## cubic boron nitride, defect pair of a vacancy on the nitrogen sublattice and carbon substituting for nitrogen, defect charge +1, Cs point symmetry
r2SCAN results
shortest C–B bond length at the defect: 1.491 Å
total magnetic moment (spin contribution): 1 μB